According to r2SCAN+D4, the (0001) surface plane of 1T-titanium diselenide has a work function of 5.5 eV.
According to DFT (r2SCAN), the (02-21) surface plane of Zr6N7 (space group R-3) has a work function of 2.5 eV.
According to DFT (PBEsol), the (105) surface plane of TaSi2 (tantalum disilicide) (space group I4/mmm) has a work function of 4.4 eV. When TaSi2 (P6222) is measured, the work function is 4.71 eV (298 K).
According to DFT (r2SCAN), the (107) surface plane of alpha-thorium disilicide has a work function of 3.7 eV.
According to r2SCAN+rVV10, the (0001) surface of GeAsSe (space group P-3m1) has a work function of 4.7 eV.
According to r2SCAN+D4, the (001) surface plane of YHf (space group P4/nmm) has a work function of 3.2 eV.
At the DFT (r2SCAN) level, the (11-2) surface plane of Mn3Ni2Zn (space group C2/m) shows a work function of 4.6 eV.
According to r2SCAN+rVV10, the (010) surface of MgSc2S3 (space group Immm) has a work function of 2.5 eV.
At the DFT (PBEsol) level, the (105) surface plane of YGe2 (space group I41/amd) shows a work function of 4.0 eV.
According to DFT (PBEsol), the (10-14) surface plane of YMgAl (space group P63/mmc) has a work function of 3.7 eV.
According to DFT (r2SCAN), the (130) surface of PrOs4B4 (space group P42/n) has a work function of 4.7 eV.
At the r2SCAN+rVV10 level, the (102) surface plane of CoTe3 (space group Pnnm) (ISPIN = 1) shows a work function of 4.9 eV.
According to DFT (r2SCAN), the (10-12) surface plane of SrNiH3 (space group P63/mmc) (ISPIN = 1) has a work function of 3.0 eV.
According to DFT (r2SCAN), the (31-1) surface plane of Sc3Se4 (space group C2/m) has a work function of 3.8 eV.
According to DFT (r2SCAN), the (201) surface plane of VO2 (vanadium dioxide) (space group C2/m) has a work function of 5.8 eV. In the lab, VO2 (P21/c) shows a work function of 4.81 eV.
According to DFT (r2SCAN), the (11-20) surface plane of Hf5Ge3B (space group P63/mcm) has a work function of 4.4 eV.
At the DFT (PBEsol) level, the (211) surface plane of PaSi3 (space group Pm-3m) shows a work function of 3.6 eV.
At the DFT (r2SCAN) level, the (210) surface of tetragonal Mo5Si3 (space group I4/mcm) shows a work function of 4.5 eV.
At the DFT (r2SCAN) level, the (102) surface plane of Ni4SiB (space group P4/nbm) (ISPIN = 1) shows a work function of 4.9 eV.
At the DFT (r2SCAN) level, the (001) surface plane of Ba2HgO4 (space group I4/mmm) shows a work function of 3.1 eV.
At the DFT (r2SCAN) level, the (111) surface plane of Y2Zr3Rh2 (space group C2/c) shows a work function of 2.9 eV.
According to DFT (r2SCAN), the (001) surface plane of Zr4S5 (space group C2/m) has a work function of 4.0 eV.
At the DFT (r2SCAN) level, the (111) surface plane of HoAu (space group Cmcm) shows a work function of 3.4 eV.
At the DFT (r2SCAN) level, the (101) surface plane of Nb2Ni (space group I4/mcm) (ISPIN = 1) shows a work function of 4.1 eV.
According to DFT (r2SCAN), the (111) surface plane of Ni4BeSi (space group C2/m) (ISPIN = 1) has a work function of 4.9 eV.
According to r2SCAN+rVV10, the (10-10) surface plane of SrCaIn4Sb2As2 (space group P-3m1) has a work function of 3.7 eV.
According to DFT (r2SCAN), the (10-10) surface plane of Li2Hg (space group P6222) has a work function of 3.2 eV.
At the DFT (r2SCAN) level, the (10-1) surface plane of MgHfZrN3 (space group C2/m) shows a work function of 2.1 eV.
At the r2SCAN+D4 level, the (0001) surface plane of HfTe2 (hafnium ditelluride) (space group R-3m) shows a work function of 4.9 eV.
At the DFT (r2SCAN) level, the (102) surface plane of Ta3Re (space group P4/mmm) shows a work function of 4.8 eV.
At the DFT (r2SCAN) level, the (011) surface of Co2CdIn5 (space group Cccm) shows a work function of 4.0 eV.
At the DFT (r2SCAN) level, the (112) surface plane of Sc6RhN4 (space group I4/mmm) shows a work function of 2.9 eV.